DFT results

With r2SCAN with HSE06's shift, we obtain for amorphous Hf77La23 oxynitride with 5% N (remark: a learned potential made the glass) a calculated Tauc gap of 4.60 eV and a refractive index at 633 nm of 2.106.